Calculated properties

Within DFT-PBEsol, orthorhombic ScCoAl [Pnma] is found to have a bulk modulus of 123 GPa. Within DFT-r2SCAN, hexagonal Y2CuPO2 [P63/mmc] is found to have a formation energy of -2.6 eV per atom. triclinic Y7Cu16AuO32 [P1] was studied in DFT-HSE06 (remark: the magnetic order is undecided), where its maximum atomic magnetic moment μ_max equals 0.71 μB and its spontaneous magnetization equals 0.08 T. Hf2SnGeO8 [I-42m] was studied in the study of doping limits (r2SCAN, against HSE06's band edges), where its p-type doping limit above the VBM equals 1.67 eV and its n-type dopability limit below the conduction-band minimum (CBM) equals -0.11 eV. Within r2SCAN+rVV10, a (110) slab of orthorhombic CaY3MgInSe8 [Pmc21] is found to have an E_surf of 0.7 J/m^2. Within DFT-r2SCAN, a (001) slab of orthorhombic Zr2Mn2FeAl [Cmcm] is found to have an E_surf of 1.8 J/m^2. ScFe2Si2 [I4/mmm] was studied in DFT-r2SCAN, where its maximum atomic magnetic moment μ_max equals 2.50 μB, its spontaneous magnetization equals 0.79 T, its abs(P(E_F)) equals 7 % and its energy advantage of parallel spin alignment over the best alternative arrangement equals 23 meV per magnetic atom. Within r2SCAN+rVV10, a (110) slab of zinc-blende ZnPo is found to have an E_surf of 0.4 J/m^2.